Pt2NiCu3 (C2/m), (100) surface, 15.6 Å film by HSE06 (remark: doubtful: it includes the strain energy of another functional's geometry) -> surface energy 1.88 J/m²
ZnBi2MnO6 (R3), cadmium-on-zinc substitution (CdZn), site fraction 1/4 by r2SCAN+rVV10 -> net magnetic moment of the simulation cell (spin only) 12 μB, highest spin magnetic moment among all atomic sites 2.608 μB
CaCdPH (P63mc), neutral P vacancy, 32-atom cell by r2SCAN+D3(BJ)-ATM -> theoretical largest Eg near the Fermi energy 0.954 eV, theoretical highest occupied to lowest unoccupied eigenvalue gap 0.000 eV
BeCd2Hg2S5 (P1) by PBEsol -> volume per atom 22.3 A^3/atom
Cu4Mg2SiGeSe8 (Amm2) by HSE06 -> volume per atom 22.5 A^3/atom
Mg2Pt4AlSi3 (P-4m2), neutral antisite aluminum on the magnesium sublattice (AlMg), 40-atom supercell by r2SCAN -> mean outward NN displacement Δr around the defect -0.006 Å, greatest distance moved by any host atom 0.124 Å
SrZnSbF (P4/nmm), neutral antisite zinc on the antimony sublattice (ZnSb), 32-site supercell, all Δμ = 0 relative to the elemental phases by PBEsol (remark: doubtful) -> E_f 1.70 eV
B1 ScSe, rhodium-on-scandium substitution (RhSc), site fraction 1/16 by r2SCAN -> density of states within about 0.4 eV of the Fermi energy 0.572 states/eV per atom
Rb2NaMnO4 (P2_1/m), sulfur-on-oxygen substitution (SO) (site 1 of 3), site fraction 1/16 by HSE06 -> substitutional energy 1.80 eV
In5BAs6 (Pm) by r2SCAN -> volume per atom 25.8 A^3/atom
HgBiAs (P3m1), (11-20) surface, 4.1 Å film by HISS+SOC -> theoretical energy band gap 0.72 eV
RhPt6Au (P4/mmm), Hg substituting for Au, 1 in 4 by r2SCAN -> substitutional energy -0.03 eV
Zr (Fm-3m), W substituting for Zr, 1 in 27 by rMS-RPBEl -> density of states within about 0.4 eV of the Fermi energy 1.470 states/eV per atom
IrPt3 (P4/nmm), (100) surface, 8.2 Å film by HSEsol -> E_vac − EF 5.45 eV
CrRu2Pt3 (Amm2) by PET-OMat-S (machine-learned potential) -> volume per atom 14.3 A^3/atom
FeMn3Co2Pt4 (Amm2) by PET-OMat-S (machine-learned potential) (remark: not the ground state) -> isotropic aggregate VS 1.510 km/s, Debye temperature derived from elastic moduli 211.6 K
Nb2ZnAl3 (10-10) (P6_3/mmc), film thickness 8.9 Å by PBEsol -> E_vac − EF 4.26 eV
CdZnTe2 (P3m1), Hg substituting for Zn, 1 in 9 by EV93 -> theoretical largest Eg near the Fermi energy 1.122 eV, theoretical highest occupied to lowest unoccupied eigenvalue gap 1.122 eV
Zr4Al (I4/m) by r2SCAN -> density of states within about 0.2 eV of the Fermi energy 1.190 states/eV per atom
MgCdZn4S6 (Cm) by PBEsol+D3 -> theoretical energy band gap 2.06 eV
Sn (P63/mmc), (0001) surface, 22.7 Å film, hydrogen-capped by r2SCAN -> E_vac − EF 4.48 eV
TaRu2In (110) (Fm-3m), film thickness 8.9 Å by BEEF-vdW (remark: doubtful) -> density of states within about 0.2 eV of the Fermi energy 0.634 states/eV per atom
ScTi3As2 (I4mm) by AM05 -> density of states within about 0.4 eV of the Fermi energy 0.830 states/eV per atom
LaIrSbO (P4/nmm) by HSEsol+SOC -> theoretical energy band gap 0.00 eV
Mg2Sn5 (100) (P4/mbm), film thickness 10.4 Å by HSE06 -> E_vac − EF 4.04 eV
Y2Sb (100) (I4/mmm), film thickness 4.4 Å by r2SCAN+D3(BJ)-ATM+SOC -> E_vac − EF 3.27 eV
LiCuGa2Se4 (I-42m) by r2SCAN -> bulk modulus B 55 GPa
Ta6SnAu (Pm-3) by SG4 -> density of states within about 0.4 eV of the Fermi energy 1.177 states/eV per atom, formation energy referenced to the Pm-3n phases of Ta3Sn and Ta3Au 31.18 meV per atom
LaPd4AlIn (I-4m2) by HSE06 (remark: doubtful: it includes the strain energy of another functional's geometry) -> formation energy referenced to the I4/mmm phases of LaPd4In2 and LaPd4Al2 13.7 meV per atom
Sr2CuNi3Sb4 (C222), silver-on-nickel substitution (AgNi) (5-fold site), site fraction 1/9 by PBEsol -> substitutional energy 0.57 eV
Y4SeS2 (R-3m) by PET-OMAD-S (machine-learned potential) -> c44 47.94 GPa, Poisson's ratio (Hill) 0.277, polycrystalline longitudinal elastic wave velocity vl 4.938 km/s, isotropic aggregate VS 2.742 km/s, Debye temperature derived from elastic moduli 319.1 K
Sn3Ge4 (C2/m) by r2SCAN -> density of states within about 0.4 eV of the Fermi energy 0.048 states/eV per atom